Simulation summary

formula	space group	case	method	remark	total magnetic moment per atom [μB per atom]	experimental value
IrNi2	No. 140	-	revPBE	-	0.32	-
GdGa2AlO6	No. 146	+1.5% [0001] uniaxial strain	PBEsol	-	0.70	-
CoNiF4	No. 65	shear strain of +3.6% between the [001] and [010] directions	PBE	-	0.17	-
Co3Cu4Al	No. 156	-	revPBE	-	0.59	-
SmPd2Al2	No. 139	cell parameters taken from SmPd2Ga2	PBEsol	-	1.21	-
CrAsS4	-	nanosheet, strained +2.25% along both in-plane axes	PBE	not the ground state	0.50	-
PbMnF5	C2/c	-	r2SCAN	-	0.00	-
bcc Fe	Im-3m	-	r2SCAN	-	2.72	saturation moment per atom = 2.2 μB (bcc, 0 K)
ScHf2V	No. 25	-	PBEsol	-	0.23	-
MnPS3	-	nanosheet	optB86b-vdW	not the ground state	0.92	-
Fe3Co2Mn	No. 164	-	PBEsol	-	2.07	-
CsMnI3	No. 194	shear strain of +3.6% between the [1-100] and [0001] directions	LDA	-	0.00	-